Computed values

| Formula | Symmetry | System | Theory | Remark | Maximum zone-center phonon frequency (no LO-TO splitting) [cm⁻¹] |
|---|---|---|---|---|---|
| GeSSe | P3m1, no. 156 | - | optB88-vdW | without LO-TO splitting | 329 |
| In3PAs2 | I-4m2 | - | LDA | without LO-TO splitting | 307 |
| potassium hexachloroniobate(V) | F-43m, no. 216 | biaxial ε_∥ = +2.4%, (001) plane | PBE+D3(BJ) | without LO-TO splitting | 361 |
| Cd2MgTe3 | Cmc2_1, no. 36 | - | PBEsol | without LO-TO splitting | 255 |